Computed values

HfRh (space group P4/mmm), on the lattice of TiRh by HSE -> elastic constant C13 329.4 GPa, elastic constant C33 452.9 GPa, elastic constant C44 85.49 GPa, Poisson's ratio (Hill average) 0.401, longitudinal speed of sound in a polycrystal 5.342 km/s, transverse speed of sound in a polycrystal 2.176 km/s
trigonal TiMoTaC3 (space group #156) by HSEsol -> density of states within about 0.2 eV of the Fermi level 0.265 states/eV per atom
tetragonal Cr8Al (space group #139), +0.5% uniaxial deformation along [001] by r²SCAN -> density of states within about 0.2 eV of the Fermi level 0.699 states/eV per atom, energy relative to the unstrained cell 0.426 meV/atom, uniaxial stress, positive in tension 2.163 GPa
monoclinic BaSrMgGa2P4 (space group #8) by HSE -> calculated smallest direct gap 1.209 eV
tetragonal Cr7Pb (space group #139) by r²SCAN (remark: doubtful: it relaxed to a cell whose proportions differ from the given one's by over 8%; without LO-TO splitting) -> highest zone-center phonon 272 cm-1
trigonal Ga3PAsSb (space group #156), -1% uniaxial deformation along [0001] by GGA-PBEsol -> volume 23.6 Å³/atom
V2Pt2Se7Te (space group P3m1), spins alternating (10-10) planes by r²SCAN+D3(BJ) -> density of states within about 0.4 eV of the Fermi level 0.421 states/eV per atom, largest spin moment on one atom 1.478 μB, energy relative to the ferromagnetic start 29.81 meV per V atom
orthorhombic NbPdSi (space group #62), (010) plane strained biaxially by +1.2% by GGA-PBEsol -> density of states within about 0.4 eV of the Fermi level 0.563 states/eV per atom, energy relative to the unstrained cell 3.031 meV/atom, mean in-plane stress, positive in tension 2.642 GPa
rhombohedral Tl3SO3F3 (space group #146) by r²SCAN -> formation energy -1.51 eV/atom
orthorhombic Mn3AlB4 (space group #47), (001) plane strained biaxially by +2% by GGA-PBEsol -> density of states within about 0.2 eV of the Fermi level 0.513 states/eV per atom, spin polarisation near the Fermi level 30.47 %, largest spin moment on one atom 1.655 μB, magnetocrystalline anisotropy (positive for an easy axis) 0.015 meV/atom, magnetocrystalline anisotropy per volume (positive for an easy axis) 0.289 MJ/m³, orbital moment of the most magnetic element -0.006 μB
Ba3Zn2Sn4 (space group C2/m), +1% biaxial strain in the (001) plane by GGA-PBEsol -> volume 32.0 Å³/atom
trigonal HgSiS (space group #156) by RPA@r²SCAN (remark: doubtful: it includes the strain energy of another functional's geometry) -> formation energy -0.10 eV/atom